First-principles data

According to r2SCAN+rVV10, RbHTe in Pmc21 has a theoretical density of 4.05 g/cm³, a formation energy with respect to competing phases of 42 meV atom⁻¹ and an energy of cohesion of 2.54 eV atom⁻¹.
According to r²SCAN, monoclinic K2Zn2AlAs3 in Pm has a theoretical density of 3.87 g/cm³, a formation energy with respect to competing phases of -7 meV atom⁻¹ and an energy of cohesion of 2.72 eV atom⁻¹.
At the PBE level, tetragonal Ti2AgH2 in I4/mmm shows a theoretical density of 6.32 g/cm³, a formation energy with respect to competing phases of 37 meV atom⁻¹, an energy of cohesion of 3.81 eV atom⁻¹ and a DOS at E_F of 0.40 per eV per atom.
At the r²SCAN level, cubic La3Ag3Sb4 in I-43d shows a theoretical density of 7.61 g/cm³, a formation energy with respect to competing phases of 52 meV atom⁻¹ and an energy of cohesion of 3.96 eV atom⁻¹.
According to r²SCAN, SrZn2P2 in P-3m1 has a theoretical density of 4.55 g/cm³, a formation energy with respect to competing phases of -98 meV atom⁻¹ and an energy of cohesion of 3.14 eV atom⁻¹.
At the r²SCAN level, cubic Ac4Ge3 in I-43d shows a theoretical density of 7.95 g/cm³, a formation energy with respect to competing phases of -56 meV atom⁻¹, an energy of cohesion of 4.55 eV atom⁻¹ and a DOS at E_F of 0.01 per eV per atom.
At the r2SCAN+rVV10 level, ilmenite NaSbO3 in R-3 shows a theoretical density of 5.01 g/cm³, a formation energy with respect to competing phases of -75 meV atom⁻¹ and an energy of cohesion of 4.33 eV atom⁻¹. In the lab, NaSbO3 (R-3) shows a density of 4.95 g/cm³ (brizziite, calculated from X-ray cell).
According to r²SCAN, tetragonal LiAgSr2O4 in P4/mmm has a theoretical density of 5.31 g/cm³, a formation energy with respect to competing phases of -18 meV atom⁻¹ and an energy of cohesion of 4.43 eV atom⁻¹.